DFT results

With PBEsol+D3(BJ), we obtain for LaZnIn in P63mc (remark: doubtful: it includes the strain energy of another functional's geometry) an E_form of -0.5 eV/atom.
Calculations on V2Nb2Ge3 in R-3m with r2SCAN meta-GGA (remark: doubtful: the run may have ended in a false, metastable or unconverged electronic or spin state) yield an E_form of 0.0 eV/atom.
Calculations on MgTi2C in R-3m with revTPSS (remark: doubtful: it includes the strain energy of another functional's geometry) yield an E_form of -0.5 eV/atom.
Calculations on PbGeSi3 in C2/m with r2SCAN meta-GGA yield an E_form of 0.2 eV/atom.
Calculations on PbZn4Se5 in I-4m2 with optB88-vdW (remark: doubtful: it includes the strain energy of another functional's geometry) yield an E_form of -0.6 eV/atom.
With r2SCAN meta-GGA, we obtain for CaPbC2O6 in R-3 an E_form of -2.0 eV/atom.
With MS1, we obtain for NbMo5Ir2 in P-4m2 (remark: doubtful: it includes the strain energy of another functional's geometry) an E_form of -0.2 eV/atom.
With PET-OMat-S (machine-learned potential), we obtain for Cd4Zn3S2Se5 in R3m an E_form of -0.4 eV/atom.